Simulation summary

* Zn₅S₃Se₂ (R3m): PET-MAD-S 1.6 (machine-learned potential) mean atomic volume 20.8 Å3/atom
* Co₈GeSi₇ (R3): MACE-MPA-0 (machine-learned potential) (remark: without LO-TO splitting) highest optical phonon frequency at Γ 418 cm-1